Simulation summary

We ran DD-r²SCAN on N on O's site in HfZrO4 (Pc) (on the O site with 2 Hf + 2 Zr neighbours at a mean 2.19 Å, net spin 1 μB at charge 0 and 0 μB at charge -1, in a metastable form at charge 0) (remark: one charge is never the lowest (negative U); the host also self-traps holes; such values missed their lab check) and found that its vertical photoluminescence energy for hole capture at charge -1 is 0.77 eV and its optical ionization energy (vertical) for hole detrapping from charge 0 is 3.27 eV. We ran ωB97M-V/SMD//B3LYP-D4 on the Ge-Ge bond of Ge(OH)3-GeH3, a cluster model of Ge, cleaved in water by acid hydrolysis with H3O⁺ (microsolvated by 3 extra waters, 1 mol/L etchant, direct reaction without forming an adduct, not the most favorable path found) (remark: this method missed its lab check; probably too high, as the hydronium must stay beside the bond; ωB97M-V's barriers for Ge and SiGe are far above those from measured etch rates) and found that its largest free energy barrier at 25 °C measured from the reactants or any preceding minimum is 208.8 kJ mol⁻¹. When a Zn atom (bonded to 4 O at 1.90 to 2.10 Å) in non-crystalline In–Ga–Zn oxide with [In]:[Ga]:[Zn] = 1:3:6 (pristine, quenched model 8) is calculated with r2SCAN (remark: such values missed their lab check; a learned potential made the glass), the C_Q (e²qQ/h) of ⁶⁷Zn is -19.9 MHz and the ηQ is 0.67. When an O atom (neighbours Ga at 1.83 Å (which has 5 O), Zn at 1.83 Å (4 O), Ga at 1.92 Å (3 O); 2.42 Å from the defect) at an O vacancy holding one H (charge -1; as H on metal; the missing O was bonded to 2 Ga and 1 Zn; nearest metals Ga at 1.5 Å, Ga at 1.5 Å, Zn at 2.1 Å, Zn at 3.5 Å and Zn at 3.6 Å) in non-crystalline In–Ga–Zn oxide with [In]:[Ga]:[Zn] = 1:4:1 is calculated with HSE06 on r²SCAN geometries (remark: such values missed their lab check; a learned potential made the glass; metals trap two of the electrons, and in HSE06 such forms are almost never as stable as charge +1), the ¹⁷O QCC (C_Q) is 3.96 MHz and the ηQ is 0.33. We ran HISS on F-doped amorphous In-Ga-O (one F_O, In:Ga = 1:5) (O site, originally CN = 3 with r(O–Ga) = 1.85, 1.90, 1.91 Å) (remark: a learned potential made the glass; not checked against measurements; one site in one model) and found that its Fermi level, counted upwards from the conduction band minimum, at which the ion takes two electrons and parts into a neutral O vacancy and a distant ion (charge +1) is -0.07 eV. When a short-circuited Ru(0001)/wurtzite Al0.86B0.14N(0001)/Ru(0001) capacitor (8 cation planes thick, ordered alloy with zigzag chains of the rarer cation, hcp Ru strained to fit the film, single domain, at the interface that the polarization points toward) is calculated with r²SCAN+rVV10 (remark: not checked against measurements; an interface reacted), the height of the first electrode layer above the film's outermost cations is 2.52 angstrom, the electrode rumpling (first atomic layer) is 0.06 angstrom, the net charge of the nearer electrode half by Bader partitioning, normalised to interface area is -5.48 e/nm², the mean Bader charge q_Bader of the film's outermost N is -2.36 e and the greatest out-of-plane protrusion of the film's N atoms past its interfacial cation layer is -0.49 angstrom. We ran harmonic transition-state theory on RPBE//rev-vdW-DF2 on Al(CH3)2Cl(ads) → Al(CH3)2(ads) + Cl(ads) over Cl-precovered (7.8 per nm²) Al/Ir-terminated IrAl(110) (surface cell area 1.02 nm²) (remark: the surface itself rearranges; the layer rearranges into a higher form than its reference, and a lower one may exist; an adsorbed state may be short-lived; it may split as it lands; no saddle was found on the path; may be too fast, as any rise to the separated fragments isn't counted; the reactant is unbound in this method, so this means little) and found that its log10(kf/s⁻¹) at 200 °C is 1.7, its log10(kf/s⁻¹) at 300 °C is 4.0 and its log10(kf/s⁻¹) at 400 °C is 5.6. We ran HSE06 at r²SCAN's lattice on sulfur substituting for arsenic next to a vacant arsenic site in CuAu-type In0.5Ga0.5As (In and Ga layered alternately on (001) planes (idealized ordering of a mostly random alloy), defect charge 0, C1 symmetry) and found that its S–Ga separation averaged over 2 neighbours of the defect's sulfur atom (64-site supercell, single-k-point sampling) is 2.421 angstrom. We ran rev-vdW-DF2 on O3/Ir(211) (methylcyclopentadienyl precoverage 1.6 nm⁻²) (surface cell area 1.82 nm²) (remark: includes a transfer of charge that depends on the cell, and is probably overstated; an adsorbed state may be short-lived; only a state on top of the layer, and a chemisorbed one may have been missed; it may split as it lands) and found that its q_Bader(ads) is -0.52 e, its change in surface work function after adsorption is 0.70 eV and its highest adsorbate normal-mode frequency (harmonic approximation) is 1028 cm-1. We ran harmonic transition-state theory on RPBE//rev-vdW-DF2 on the reaction Rh(C2H4)2(Cp)* → Rh(C2H4)(Cp)* + C2H4* on Rh(211) precovered with 1.7 (Cp) per nm² (surface cell area 1.78 nm²) (remark: the layer rearranges into a higher form than its reference, and a lower one may exist; an adsorbate's ring lies on the surface, and has nearly left its metal; an adsorbed state may be short-lived; the search may have missed a lower arrangement of the layer; may be too fast, as any rise to the separated fragments isn't counted; the reactant is unbound in this method, so this means little) and found that its log10(kf/s⁻¹) at 200 °C is 12.4, its log10(kf/s⁻¹) at 300 °C is 12.4 and its log10(kf/s⁻¹) at 400 °C is 12.5. We ran r2SCAN on an O atom (bonded to 4 In at 2.10 to 2.46 Å) in amorphous In-Ga-Zn oxide (In:Ga:Zn = 3:1:1) (defect-free, quenched sample 6) (remark: such values missed their lab check; a learned potential made the glass) and found that its ¹⁷O QCC (C_Q) is 2.66 MHz and its ηQ is 0.38. When gaseous LaHEt2 (name: diethylhydridolanthanum) is calculated with G0W0@ωB97X-D3(BJ)//ωB97X-D3(BJ) (remark: not checked against measurements), the EB of occupied level 1 (numbered from the HOMO, degenerate levels grouped) is 7.9 eV, the EB of occupied level 2 (numbered from the HOMO, degenerate levels grouped) is 8.4 eV, the EB of occupied level 3 (numbered from the HOMO, degenerate levels grouped) is 12.3 eV, the EB of occupied level 4 (numbered from the HOMO, degenerate levels grouped) is 13.0 eV, the EB of occupied level 5 (numbered from the HOMO, degenerate levels grouped) is 14.6 eV and the EB of occupied level 6 (numbered from the HOMO, degenerate levels grouped) is 15.3 eV. When a regular O atom near the interface of SiO2 on 4H-SiC(1-100) (1.2 Å into the amorphous SiO2 from interface 2, total charge +1, reaction: H in a bond of the channel → H on the interface's O) is calculated with r2SCAN (remark: one path at one site in one model; the bonds that change differ from those named; not checked against measurements), the ETS − EIS is 0.87 eV, the reverse barrier is 1.95 eV and the reaction energy, ΔE is -1.08 eV. When a shorted capacitor of wurtzite AlN (0001) on Pt(111) and under Ti-ended TiN(111) (8 cation planes thick, fcc Pt and rock-salt TiN strained to fit the film, abrupt single-domain model, polarized away from the top interface) is calculated with HSE06 band edges on the r²SCAN+rVV10 line-up (remark: this method missed its lab check), the n-type Schottky barrier with polarisation pointing away from the interface is 2.24 eV, the Schottky barrier for electrons ΦBn (P toward the contact) is 3.60 eV, the hole barrier height for polarization directed away from the interface is 3.47 eV and the p-type Schottky barrier with polarisation pointing towards the interface is 2.11 eV. We ran HSE06-D3(BJ)//r²SCAN+rVV10 on the etch step (*Ge)GeF3 + HCl(g) → *GeH + GeClF3(g) (HCl breaking the last Ge-Ge back bond; once the site has reacted with 2 F2) on fluorine-passivated Ge(100)-2×1 surface with one fluorine atom on each dimer atom (1.28 nm² surface cell) (remark: not checked against measurements; may include the relief of strain in an etched pit; other bonds change too) and found that its energy of the separated products relative to the separated reactants is 1.23 eV and its energy change on forming the adsorbed products from the separated reactants is 0.67 eV. We ran rev-vdW-DF2 on the band of the skeletal bend at N bonded to two C and two Ru (mixed with the rock of CH3 bonded to N; symmetric Ru-N stretch of N bonded to two C and two Ru; the highest in wavenumber of 3 such; one mode per cell) at the reacting site before the step NMe2* + H* → HNMe2 (earlier: HNMe2 dissociates at a bond to H) on pristine Ru(0001) slab (cell area 1.0 nm²) (remark: not checked against measurements) and found that its infrared intensity per cell for polarization perpendicular to the surface is 0.1 km/mol. We ran HSE06 on an oxygen vacancy close to the interface between nitrided SiO2 and Si(001) (a-SiO2, 2.7 Å from interface 1, 2-Si-bonded site, EF at Si VBM, chemical potential from the O2 molecule) (remark: one site in one model; not checked against measurements) and found that its defect formation energy in charge state +2 is 8.00 eV, its defect formation energy in charge state +1 is 6.78 eV and its defect formation energy in charge state 0 is 5.19 eV. We ran rev-vdW-DF2 on the reaction CO* → C* + O* on Ru/Si-terminated CsCl-type RuSi(110) precovered with 6.2 CO per nm² (0.97 nm² cell) (remark: this method missed its lab check on clean surfaces' barriers; the surface itself rearranges) and found that its forward activation barrier from the adsorbed reactant is 2.35 eV, its reverse barrier referenced to the products adsorbed separately is 1.90 eV, its TS energy vs. gas-phase reactant is 0.97 eV and its change in apparent activation energy relative to the clean surface, both measured from the gas phase is -0.09 eV. When Ru replacing Al at the coincidence interface of Al3Sc(111) with O-terminated α-quartz SiO2(0001) (0.87 nm² of interface per solute atom, surface cell ratio 3:4, relative rotation 30°, residual SiO2 strain 1.7% / 1.7%) is calculated with PBEsol (remark: the same calculation in r2SCAN missed its lab check; an idealized interface, with no sites tried inside the SiO2; the partner has distorted; a lower structure may exist; the conductor would break within itself first; the fracture surfaces are metastable; the bare oxygen-rich face may have a lower form), the change in Griffith work of interfacial separation per solute atom (Rice-Wang, negative if embrittling), solute on the Al3Sc fracture surface is 0.26 eV. When SiH3(NMe2) adsorbed on zinc-blende ZnS(110), with one H2S for each top Zn, a third of them split into SH and H (adsorbed without dissociation, 0.82/nm²) is calculated with r²SCAN+rVV10 (remark: not checked against measurements; the surface is metastable, as it has a lower form; at best metastable, as a reacted form is lower in r2SCAN+rVV10), the ΔE_ads (negative means binding) is -0.54 eV. We ran RPBE on r²SCAN geometries on Li on Sc's site in ScAl (Pm-3m) (remark: not checked against measurements) and found that its Li impurity formation energy, referenced to bulk Li and bulk Sc is 0.44 eV. When missing O atom with N added, near the boundary of amorphous HfO2 on amorphous SiO2 (model 2) (0.3 Å into the a-HfO2 from interface 1) is calculated with HSE06 (remark: one site in one model; shallow levels aren't counted; the passivant doesn't stay bonded at the defect; includes a wider rearrangement of the stack; a more oxidized form may be more stable; its depth differs with its charge), the thermodynamically stable charge state with EF at the valence band maximum of amorphous HfO2 is 5 e and the stable charge q with the Fermi energy at the amorphous HfO2 conduction-band edge is -1 e. We ran rev-vdW-DF2 on an ordered monolayer of the alcohol C18H38O (R-OH → RO* + H*, R = octadecyl, H* on a surface anion) on pristine (010) surface of β-Ga2O3 (grafting density 4.37 molecules/nm², 3 per simulation cell) (remark: this kind of calculation missed its lab check) and found that its d_SAM (top uncoated-surface atom to top adsorbate atom, excl. H) is 18.8 angstrom. When gaseous SiF4(thf) (name: tetrafluoro(tetrahydrofuran)silicon) is calculated with binary-encounter-Bethe (BEB) theory on G0W0 levels//ωB97X-D3(BJ) (remark: not checked against measurements), the electron energy at the ionization cross section maximum is 94 eV. We ran DD-PBE0 on HSE06 geometries on cadmium substituting for gallium next to manganese substituting for gallium in GaN (charge 0, spin 3/2, about Cs symmetry, nucleus: Ga with 4 N at 1.89 to 2.01 Å, 3.24 Å from the atom with the most spin, mean of 2 alike) and found that its nuclear quadrupole coupling constant (NQCC) of gallium-69 is 17.4 MHz and its net unpaired spin inside the atomic Voronoi polyhedron is 0.010 electrons. When an O atom (bonded to 3 Ga and 1 Zn; to 2 Ga and 1 Zn without the defect; 3.73 Å from the defect) at interstitial H (charge -1; as a hydroxyl; nearest metals Ga at 2.4 Å, Zn at 2.5 Å, Zn at 2.6 Å, Zn at 2.6 Å and Ga at 2.7 Å) in amorphous GaZnO_x (Ga/Zn = 2/1) is calculated with r2SCAN (remark: such values missed their lab check; a learned potential made the glass; metals trap two of the electrons; includes a lasting rearrangement of the glass), the ¹⁷O QCC (C_Q) is 3.26 MHz and the ηQ is 0.24. When an O atom (bonded to 1 In and 2 Zn; 3.92 Å from the defect) at interstitial H (charge +1; as a hydroxyl; nearest metals Zn at 2.5 Å, In at 2.5 Å, In at 2.8 Å, In at 2.9 Å and Ga at 2.9 Å) in amorphous In-Ga-Zn oxide (In:Ga:Zn = 3:1:2) is calculated with r2SCAN (remark: not checked against measurements; a learned potential made the glass; without the cell's charged background, about 0.2 eV higher per unit of positive charge; with the core hole its sign may differ), the initial-state ΔBE(O 1s) vs. the O mean in the defect-free film is -0.20 eV and the initial-state O 1s core-level shift (CLS) from the same atom's binding energy in the pristine structure is 0.10 eV. We ran r²SCAN+rVV10 on iron substituting for lead in clausthalite (PbSe) and found that its minimum Fe–Se interatomic distance in charge state +1 is 2.47 angstrom, its Fe displacement from the ideal lattice site, charge state +1 is 0.53 angstrom, its minimum Fe–Se interatomic distance in charge state 0 is 2.56 angstrom and its Fe displacement from the ideal lattice site, charge state 0 is 0.59 angstrom. We ran dielectric-dependent range-separated hybrid r²SCAN on platinum adatom on free-standing single-layer 1T-PtS2 (remark: such values missed their lab check) and found that its trap level Et − Ev (+/0) is 0.83 eV, its donor ionization energy (+/0) is 2.33 eV, its (+1/0) transition level referenced to vacuum is -6.44 eV, its acceptor ionization energy (0/-) is 2.69 eV, its trap depth Ec − Et (0/-) is 0.47 eV and its (0/-1) transition level referenced to vacuum is -4.57 eV. When N2H4 on an otherwise clean Ta(110) surface (adsorbed without dissociation, 0.81/nm²) is calculated with r²SCAN+rVV10 (remark: this method missed its lab check), the ΔE_ads (negative means binding) is -1.89 eV. When the Co impurity on the (100) surface of Cu (Fm-3m) (surface: vicinal (9 -1 1), unreconstructed, step direction: [011], terrace width: 11.4 Å, line density: 1 Co per 7.6 Å of step, site: terrace center, top layer, substituting Cu) is calculated with PBEsol (remark: converged only to about 0.04 eV), the change in work function (Φ − Φ_clean) is 0.05 eV. We ran PBEsol on randomly distributed substitutional W on Mo sites in Mo (Im-3m) (defect-to-lattice-site ratio 6.0:100) and found that its rms displacement u_rms of atoms from their lattice sites is 0.00 angstrom and its ε₁,max over all cells, relative to the perfect crystal at equal volume, ±2 points is 0.1 %.